Simulation summary

Calculations on AgBr6CrNa2 in R3, #146 with hybrid DFT (HSE06) yield a calculated smallest valence-to-conduction band separation at the same k-point of 2.50 eV.
With r2SCAN+rVV10, we obtain for Ag2Cl6IrTl in R-3, #148 an effective mass of electrons of 0.98 m_0.
With DFT (r2SCAN), we obtain for CFeRu2Zr in P4/mmm, #123 an absorptive part of the interband relative permittivity at 3 eV of 29 and an absorptive part of the interband relative permittivity at 5 eV of 10.
Calculations on Ag3KS4Ti in P-43m, #215 with r2SCAN with spin–orbit coupling yield a r²SCAN bandgap including SOC of 1.74 eV.
With r2SCAN+rVV10, we obtain for C24H23NO5S in P1, #1 a hole mass 2° off [110] of 6.9 m_0.
With r2SCAN+U, we obtain for BaCr2O8Sr2 in C2, #5 an effective mass of electrons of 8.80 m_0.
Calculations on Al9Co3Sc2 in Cmcm, #63 with DFT (r2SCAN) yield a density of electronic states at εF of 0.41 per eV per atom.
Calculations on Na2Pb3PuS6 in C2/m, #12 with r2SCAN+rVV10 shifted to the HSE06 gap yield a refractive index n along [100] at λ = 589 nm of 2.87, an index of refraction at 589 nm for light polarized perpendicular to the ab-plane of 3.08 and a refractive index nb at 589 nm of 3.07.
Calculations on Ge4Na3Pt4 in I-43m, #217 with DFT (r2SCAN) yield a Vzz(Na) of -1.90 ×10²¹ V/m², a Na-site field-gradient asymmetry parameter of 0.00, a Na NQCC (absolute value) of 4.78 MHz, a highest nuclear quadrupole resonance frequency of sodium of 2.39 MHz, a Vzz(Ge) of -15.8 ×10²¹ V/m² and a Ge-site field-gradient asymmetry parameter of 0.00.
Calculations on Cr2FeIr in Pmmm with DFT (r2SCAN) yield a ΔHf of 0.0 eV atom⁻¹.
With r2SCAN+rVV10, we obtain for FrGaSe2 in C2/c, #15 an electron effective mass mn* (density of states) of 1.8 m_0, a conduction-band effective DOS at 300 K of 5.8e+19 cm⁻³, an energy separation to the next conduction band of 0.29 eV, a hole mass of 2.2 m_0, a DOS effective mass m*_DOS (holes) of 3.6 m_0 and an effective DOS Nv (T = 300 K) of 1.7e+20 cm⁻³.
Calculations on In5La9Ru4 in I4/mmm, #139 with DFT (r2SCAN) yield an absorptive part of the interband relative permittivity at 3 eV of 16 and an absorptive part of the interband relative permittivity at 5 eV of 6.4.
Calculations on AgCl6PuSn in P-31c, #163 with r2SCAN+U yield a modulus of the Pu atomic spin moment with SO coupling of 4.56 μ_B and a total spin mag. moment incl. SO coupling of 4.85 μB per formula unit.
With DFT (r2SCAN), we obtain for Rh2Y2Zn in C2/c, #15 an average Bader volume of Y of 16.0 Å3, an average Bader volume of Rh of 24.8 Å3 and an average Bader volume of Zn of 17.8 Å3.
Calculations on FeGa5Ti in P4/mmm, #123 with DFT (r2SCAN) yield a ΔHf of -0.2 eV atom⁻¹.
With r2SCAN shifted to the HSE06 gap, we obtain for BaCaSn in Pnma a refractive index n along [100] at λ = 589 nm of 3.42, a refractive index nb at 589 nm of 3.42 and a refractive index for 589 nm light polarised parallel to the c-axis of 3.87.